First-principles data

| crystal | system | functional | remark | molecular adsorption energy (negative if bound) [eV] |
|---|---|---|---|---|
| OH-terminated amorphous SiO<sub>2</sub> (4.1 OH nm⁻²) | trichloro(cyclopentadienyl)hafnium adsorbed on a full inhibitor layer of (dimethylamino)trimethylsilane (bound by SiMe3(NMe2) + H* → SiC3H9* + C2H7N; 2.8 per nm²), less one molecule per cell,, 1.45 nm² cell | ωB97M-V//r2SCAN+rVV10 | not checked against measurements; one patch of a glass that a learned potential made; the slab has a lower form | -0.84 |
| β-Si<sub>3</sub>N<sub>4</sub>(0001) surface terminated with 6.0 OH nm⁻² and 6.0 NH nm⁻² | bis(2,4-dimethylpentadienyl)ruthenium adsorbed, 1.50 nm² cell | r2SCAN+rVV10 | not checked against measurements; the slab has a lower form | -0.90 |
| clean W(110) | MoCl5 adsorbed on a full inhibitor layer of methanesulfonic acid (bound by MeSO3H → CH3SO3* + ½ H2; 6.1 per nm²), less one molecule per cell,, 1.48 nm² cell | optB88-vdW//r2SCAN+rVV10 | not checked against measurements | -2.14 |
| OH-terminated amorphous Al<sub>2</sub>O<sub>3</sub> (7.2 OH nm⁻²) | tricarbonyl(cycloheptatriene)molybdenum adsorbed on a full inhibitor layer of butylphosphonic acid (bound by BuPO3H2 + OH* → PC4H10O3* + H2O; 5.4 per nm²), less one molecule per cell,, 1.11 nm² cell | optB88-vdW//r2SCAN+rVV10 | not checked against measurements; one patch of a glass that a learned potential made; the reference layer relaxed to a lower form; the slab has a lower form | -1.00 |
| clean (100)-oriented TiN surface | hexamethyldisilazane adsorbed, 1.16 nm² cell | optB88-vdW//r2SCAN+rVV10 | not checked against measurements | -0.99 |
| clean Ru(0001) | trichloro(cyclopentadienyl)hafnium adsorbed on a full inhibitor layer of (dimethylamino)trimethylsilane (bound by SiMe3(NMe2) → SiC5H14N* + ½ H2; 1.9 per nm²), less one molecule per cell,, 1.57 nm² cell | r2SCAN+rVV10 | not checked against measurements | -2.84 |
| OH-terminated amorphous HfO<sub>2</sub> (6.7 OH nm⁻²) | (cyclopentadienyl)tris(dimethylamido)zirconium adsorbed, 1.19 nm² cell | r2SCAN+rVV10 | not checked against measurements; includes a rearrangement of the surface; one patch of a glass that a learned potential made | -1.78 |
| clean Mo(110) | bis(ethylcyclopentadienyl)ruthenium adsorbed on a full inhibitor layer of trimethoxy(propyl)silane (bound by Si(nPr)(OMe)3 → SiC5H13O2* + CH2O* + ½ H2; 2.0 per nm²), less one molecule per cell,, 1.54 nm² cell | r2SCAN+rVV10 | not checked against measurements | -1.77 |